Computed values

SiO2 on the polar faces of 4H-SiC, Si atom (bonded to 3 C at 1.87 to 1.98 Å; 1.9 Å from the defect's centre; 3.1 Å into the 4H-SiC from the interface at the Si face (0001) of 4H-SiC) at a C vacancy (charge 0; 1.3 Å into the 4H-SiC from the interface at the Si face (0001) of 4H-SiC) in a stack
functional: HSE
remark: one small model of the interface; atoms move off their sites
intrinsic-atomic-orbital (IAO) charge of Si (ground state): 0.70 e

Si(110) with an overlayer of SiO$_2$, Si atom (bonded to 1 P at 2.34 Å and 3 Si at 2.35 to 2.40 Å; bonded to the added P; 0.8 Å into the Si from the interface) at a Si dangling bond (backed by two O and one Si) with P in place of the Si (charge 0; 1.5 Å into the amorphous SiO2 from the interface) in a stack
functional: HSE
remark: one small model of the interface
intrinsic-atomic-orbital (IAO) charge of Si (ground state): -0.14 e